Computed values

1. SnSi3 in P-4m2, +3% uniaxial strain along [100]: SCAN volume 24 Å³ per atom
2. tetragonal Pd₂NiRu₅ in I4/mmm: PET-OMat-S (machine-learned potential) volume 14 Å³ per atom
3. tetragonal TaNbNi₂Ga₂ in P4̄m2: SevenNet-l3i5 (machine-learned potential) volume 16 Å³ per atom
4. trigonal B₆AsN₅ in P31m: PET-OMAD-S (machine-learned potential) volume 7 Å³ per atom
5. orthorhombic HfNb₃Sn₂ in Amm2: DFT-PBEsol (remark: doubtful: it relaxed to a cell whose proportions differ from the given one's by over 8%) volume 19 Å³ per atom
6. TiGeO4 in I-4m2: PBEsol+U volume 11 Å³ per atom
7. half-Heusler ScPdSb: DFT (r2SCAN) volume 21 Å³ per atom
8. tetragonal AuCuSb₂Se₄ in I4̄: PBEsol+D3(BJ) (remark: doubtful: it relaxed to a cell whose proportions differ from the given one's by over 8%) volume 27 Å³ per atom
9. Li2ZnGeTe4 in I-4: DFT-PBEsol volume 29 Å³ per atom
10. triclinic Ta₈MnMo in P1̄: DFT-PBEsol volume 17 Å³ per atom
11. orthorhombic MoIr₅ in Cmmm, at p = 12 GPa: HSE12s volume 14 Å³ per atom
12. hexagonal Mg₃PdGa₂Al₃ in P6̄2m: SevenNet-0 (machine-learned potential) volume 18 Å³ per atom
13. orthorhombic Na₂Pd₃Se₄ in Fmmm: vdW-DF3-opt2 volume 22 Å³ per atom
14. HfNi2Si2 in I4/mmm, +2% uniaxial strain along [001]: DFT (r2SCAN) volume 13 Å³ per atom
15. orthorhombic Au₂MgSiS₄ in Pmn2₁: DFT-PBEsol volume 21 Å³ per atom
16. stannite Ag2CdGeSe4 in I-42m: DFT-PBEsol volume 26 Å³ per atom
17. trigonal PbHg₇SSe₇ in P3m1: DFT-PBEsol volume 29 Å³ per atom
18. hexagonal dihafnium selenide in P6₃/mmc: DFT (LDA) volume 20 Å³ per atom
19. Mg5ZnTe6 in P-31m, +1% uniaxial strain along [0001]: HISS+SOC volume 26 Å³ per atom
20. L12 CrPd3 in Pm-3m: DFT (r2SCAN) (remark: not the ground state) volume 15 Å³ per atom
21. InAlSn2 in P4/mmm: optB88-vdW volume 26 Å³ per atom
22. AsOBr in P4/nmm: SevenNet-0+D3(BJ) (machine-learned potential) volume 19 Å³ per atom
23. monoclinic WV₂C₃ in Cm: HSE12 volume 9 Å³ per atom
24. monoclinic Ni₄LiCu in P2/m: DFT (r2SCAN) volume 11 Å³ per atom
25. RhIn2 in I4/mcm: DFT (r2SCAN) (remark: doubtful: the cell's symmetry or starting geometry may have kept it from a lower structure) volume 20 Å³ per atom
26. cubic Ti₄Pt₄Sn₃Si in P4̄3m: DFT-PBEsol volume 19 Å³ per atom
27. tetragonal Ti₃NbPd₂ in P4/mmm: GAM volume 17 Å³ per atom
28. NiAu3 in P4/mmm: OFR2 volume 15 Å³ per atom
29. triclinic Mg₄Si₃GeN₈ in P1: DFT-PBEsol volume 11 Å³ per atom
30. monoclinic Ga₂Te₂Se in Cm: vdW-DF2 volume 34 Å³ per atom
31. monoclinic MgY₂F₈ in C2/m: r²SCAN+D3(BJ)-ATM volume 13 Å³ per atom
32. monoclinic MgZn₅S₂Te₄ in Cm: HISS volume 26 Å³ per atom